crystal  system  method  remark  initial-state chemical shift of the Zn 1s binding energy from its mean in the defect-free film [eV]  Zn 1s binding energy shift in the initial-state approximation, relative to the same atom without the defect [eV]
amorphous In-Zn oxide (In:Zn = 1:2)  Zn atom (bonded to 4 O; 3.98 Å from the defect) (the higher in shift of 2 such) at interstitial H (charge +1; as a hydroxyl; nearest metals Zn at 2.3 Å, In at 2.6 Å, In at 2.8 Å, In at 2.9 Å and Zn at 3.2 Å)  r2SCAN  not checked against measurements; a learned potential made the glass; without the cell's charged background, about 0.2 eV higher per unit of positive charge; with the core hole its sign may differ  0.42  0.15
InGaZnO₄ in a low-density amorphous state at 5.53 g/cm³  Zn atom (bonded to 4 O; 2.77 Å from the defect) at interstitial H (charge -1; as H on metal; nearest metals Ga at 1.5 Å, Ga at 2.5 Å, Zn at 2.8 Å, Ga at 3.3 Å and Ga at 3.4 Å)  r2SCAN  not checked against measurements; a learned potential made the glass; usually not the lowest form at this charge; includes a lasting rearrangement of the glass; without the cell's charged background, about 0.2 eV higher per unit of positive charge; with the core hole its sign may differ  -0.43  0.07
amorphous In-Zn oxide (In:Zn = 1:3)  Zn atom (bonded to 4 O; 2.45 Å from the defect) at an O vacancy holding two H (charge +2; as one H on metal and a hydroxyl; the missing O was bonded to 3 In and 1 Zn; nearest metals Zn at 2.1 Å, In at 2.1 Å, In at 2.2 Å, In at 2.7 Å and Zn at 2.8 Å)  r2SCAN  not checked against measurements; a learned potential made the glass; without the cell's charged background, about 0.2 eV higher per unit of positive charge; with the core hole its sign may differ  -0.07  0.17
amorphous mixed oxide of indium, gallium and zinc in the atomic proportions 3:1:2  Zn atom (bonded to 3 O; to 4 O without the defect; 2.37 Å from the defect) at an O vacancy (charge 0; the missing O was bonded to 1 In, 1 Ga and 2 Zn; nearest metals Ga at 1.8 Å, Zn at 1.9 Å, Zn at 2.4 Å, In at 2.5 Å and In at 3.4 Å)  r2SCAN  not checked against measurements; a learned potential made the glass; with the core hole its sign may differ  1.15  0.66
amorphous mixed oxide of indium, gallium and zinc in the atomic proportions 1:1:2  Zn atom (bonded to 4 O; 3.92 Å from the defect) at an O vacancy (charge +2; the missing O was bonded to 2 In and 2 Zn; nearest metals In at 2.0 Å, Zn at 2.4 Å, In at 2.5 Å, Zn at 3.2 Å and Zn at 3.3 Å)  r2SCAN  not checked against measurements; a learned potential made the glass; includes a lasting rearrangement of the glass; without the cell's charged background, about 0.2 eV higher per unit of positive charge; with the core hole its sign may differ  0.21  0.20
amorphous mixed oxide of indium, gallium and zinc in the atomic proportions 1:1:4  Zn atom (bonded to 5 O; to 4 O without the defect; 3.02 Å from the defect) at an O vacancy (charge 0; the missing O was bonded to 4 Zn; nearest metals Zn at 1.7 Å, Zn at 1.9 Å, Zn at 1.9 Å, Zn at 3.0 Å and In at 3.4 Å)  r2SCAN  not checked against measurements; a learned potential made the glass; with the core hole its sign may differ  0.28  0.02
amorphous mixed oxide of indium, gallium and zinc in the atomic proportions 1:3:2  Zn atom (neighbours O at 2.01, 2.04, 2.05, 2.19 and 2.33 Å; nearest metal Zn at 2.93 Å; 2.93 Å from the defect) at interstitial H (charge +1; as a hydroxyl; nearest metals Ga at 2.4 Å, Zn at 2.5 Å, Zn at 2.8 Å, Zn at 2.9 Å and Zn at 2.9 Å)  r2SCAN  not checked against measurements; a learned potential made the glass; without the cell's charged background, about 0.2 eV higher per unit of positive charge; with the core hole its sign may differ  0.43  0.26
amorphous Ga-Zn oxide (Ga:Zn = 2:1)  Zn atom (bonded to 4 O; 2.66 Å from the defect) at interstitial H (charge -1; as a hydroxyl; nearest metals Zn at 2.6 Å, Zn at 2.6 Å, Zn at 2.6 Å, Zn at 2.7 Å and Zn at 2.7 Å)  r2SCAN  not checked against measurements; a learned potential made the glass; metals trap two of the electrons, and in HSE06 such forms are almost never as stable as charge +1; includes a lasting rearrangement of the glass; without the cell's charged background, about 0.2 eV higher per unit of positive charge; with the core hole its sign may differ  -0.20  -0.13
amorphous mixed oxide of indium, gallium and zinc in the atomic proportions 1:3:6  Zn atom (bonded to 3 O; to 4 O without the defect; 1.66 Å from the defect) at an O vacancy (charge 0; the missing O was bonded to 4 Zn; nearest metals Zn at 1.6 Å, Zn at 1.7 Å, Zn at 1.8 Å, Zn at 1.9 Å and Zn at 2.7 Å)  r2SCAN  not checked against measurements; a learned potential made the glass; with the core hole its sign may differ  0.94  0.96
amorphous oxide of In and Zn in the atomic ratio 1:1  Zn atom (bonded to 4 O; 2.25 Å from the defect) at interstitial H (charge -1; as a hydroxyl; nearest metals Zn at 2.3 Å, In at 2.5 Å, In at 2.6 Å, In at 2.8 Å and In at 2.8 Å)  r2SCAN  not checked against measurements; a learned potential made the glass; metals trap two of the electrons, and in HSE06 such forms are almost never as stable as charge +1; includes a lasting rearrangement of the glass; without the cell's charged background, about 0.2 eV higher per unit of positive charge; with the core hole its sign may differ  -0.06  -0.21
amorphous Ga-Zn oxide (Ga:Zn = 5:1)  Zn atom (bonded to 4 O; 3.34 Å from the defect) at an O vacancy holding one H (charge +1; as H on metal; the missing O was bonded to 3 Ga; nearest metals Ga at 2.0 Å, Ga at 2.4 Å, Ga at 2.5 Å, Ga at 3.1 Å and Zn at 3.5 Å)  r2SCAN  not checked against measurements; a learned potential made the glass; without the cell's charged background, about 0.2 eV higher per unit of positive charge; with the core hole its sign may differ  0.33  0.05